Calculated properties

Q: What does PBE0+D3(BJ)-ATM give for NaLuSSe in I4_1md (+0.5% [110] uniaxial strain)?
A: The calculated Eg^dir is 3.579 eV.

Task: estimate the PBEsol result for Ti2ZrCa3O9 in P4/mmm.
Answer: calculated Eg^dir 1.764 eV